DFT results

formula & system & method & remark & result \\
\hline
clean (0001) surface of ruthenium & reaction Hf(MeCp)2Me(OMe) → C14H19HfO* + H* (by C-H scission; Hf(MeCp)2Me(OMe) = methoxo(methyl)bis(methylcyclopentadienyl)hafnium) at a full inhibitor layer of butanethiol (bound by BuSH → C4H9S* + ½ H2; 5.7 per nm²), less one molecule per cell,, 1.57 nm² slab cell, gas phase at 10 Pa & transition-state theory on rev-vdW-DF2//r²SCAN+rVV10 & not checked against measurements; an unconfirmed saddle; assumes that the H is carried off; with estimated vibrations & log10 of the net rate per site in s⁻¹, ignoring competing reactions (150 °C) -21.1; log10 of the net rate per site in s⁻¹, ignoring competing reactions (250 °C) -17.9; log10 of the net rate per site in s⁻¹, ignoring competing reactions (350 °C) -15.7 \\
the reaction Ir(MeCp)(cod)(g) + 5 HCHO(g) → Ir(s) + 19/6 cyclo[C(CH2)CHCHCHCH](g) + 5 H2O(g) & cod: 1,5-cyclooctadiene & optB88-vdW//rev-vdW-DF2 & this method missed its lab check, putting depositions too far uphill & electronic reaction energy -1.49 eV; reaction free energy with each gas at 1 bar (200 °C) -3.18 eV; reaction free energy with each gas at 1 bar (300 °C) -3.54 eV; reaction free energy with each gas at 1 bar (400 °C) -3.90 eV \\